Au6La in C2/c by DFT (r2SCAN) -> electronic density of states near the Fermi level (within about 0.4 eV) 0.368 states/eV per atom
RuTaB in Pmma, Nb atom occupying a Ta lattice site (11-fold site), 1 in 12 by r2SCAN+SOC (remark: doubtful: the cells may differ in a second way, such as a distortion that only some of them made, so their differences needn't come from the stated change) -> electronic density of states near the Fermi level (within about 0.4 eV) 0.457 states/eV per atom